Crystal & System & Theory & Remark & E_ads (negative for stable adsorption) [eV] \\
\hline
HCOOH adsorbed on OH-terminated amorphous SiO2 (4.1 OH nm⁻²) & 0.69 intact molecules per nm² & HSE06-D3//r2SCAN+rVV10 & the same calculation in r2SCAN+rVV10 missed its lab check; one small patch, and a learned potential made the glass; the surface is metastable, as it has a lower form & -0.90 \\